| compound | space group | functional | result |
|---|---|---|---|
| Cd<sub>2</sub>KCs<sub>3</sub>F<sub>9</sub> | P-3m1, No. 164 | r2SCAN | Cd 4d PDOS at E<sub>F</sub> (states/eV/Cd atom) 0.41; F 2p PDOS at E<sub>F</sub> (states/eV/F atom) 0.35 |
| Al<sub>12</sub>ZnMg<sub>16</sub> | I-43m, No. 217 | r2SCAN | Zn 3d PDOS at E<sub>F</sub> (states/eV/Zn atom) 0.005; Al 3p PDOS at E<sub>F</sub> (states/eV/Al atom) 0.31 |
| PuCdRb<sub>2</sub>O<sub>6</sub> | Fm-3m, No. 225 | r2SCAN | Cd 4d PDOS at E<sub>F</sub> (states/eV/Cd atom) 0.076; Pu 6d PDOS at E<sub>F</sub> (states/eV/Pu atom) 0.006; Pu 5f PDOS at E<sub>F</sub> (states/eV/Pu atom) 0.32; O 2p PDOS at E<sub>F</sub> (states/eV/O atom) 0.47 |
| Rh<sub>4</sub>Tm<sub>3</sub>Ge<sub>13</sub> | Pm-3n, No. 223 | r2SCAN | Tm 5d PDOS at E<sub>F</sub> (states/eV/Tm atom) 0.26; Rh 4d PDOS at E<sub>F</sub> (states/eV/Rh atom) 0.19; Ge 4s PDOS at E<sub>F</sub> (states/eV/Ge atom) 0.038; Ge 4p PDOS at E<sub>F</sub> (states/eV/Ge atom) 0.24 |
| Bi<sub>2</sub>MoTi<sub>4</sub> | I4/mcm, No. 140 | r2SCAN | Ti 3d PDOS at E<sub>F</sub> (states/eV/Ti atom) 0.87; Mo 4d PDOS at E<sub>F</sub> (states/eV/Mo atom) 0.25; Bi 6s PDOS at E<sub>F</sub> (states/eV/Bi atom) 0.009; Bi 6p PDOS at E<sub>F</sub> (states/eV/Bi atom) 0.19 |
| BiAuLa | P6<sub>3</sub>/mmc, No. 194 | r2SCAN+rVV10 | La 5d PDOS at E<sub>F</sub> (states/eV/La atom) 0.055; La 4f PDOS at E<sub>F</sub> (states/eV/La atom) 0.014; Au 5d PDOS at E<sub>F</sub> (states/eV/Au atom) 0.005; Bi 6s PDOS at E<sub>F</sub> (states/eV/Bi atom) 0.007; Bi 6p PDOS at E<sub>F</sub> (states/eV/Bi atom) 0.026 |
| Sc6Cu2Ag | Immm | r2SCAN | Sc 3d PDOS at E<sub>F</sub> (states/eV/Sc atom) 1.09; Cu 3d PDOS at E<sub>F</sub> (states/eV/Cu atom) 0.080; Ag 4d PDOS at E<sub>F</sub> (states/eV/Ag atom) 0.091 |
| Pd<sub>2</sub>Sr<sub>2</sub>Si | Fdd2, No. 43 | r2SCAN | Sr 4d PDOS at E<sub>F</sub> (states/eV/Sr atom) 0.12; Pd 4d PDOS at E<sub>F</sub> (states/eV/Pd atom) 0.049; Si 3p PDOS at E<sub>F</sub> (states/eV/Si atom) 0.13 |